crystal & symmetry & system & method & electronic density of states near the Fermi level (within about 0.2 eV) [states/eV per atom] \\
\hline
orthorhombic NiSi & Pmmn, #59 & (010) facet, thickness t = 6.5 Å & vdW-DF2 & 0.362 \\
AlAs & - & (11-20)-cut slab, thickness of about 9 Å, with substitution of the outermost As by N & GGA-PBE & 0.518 \\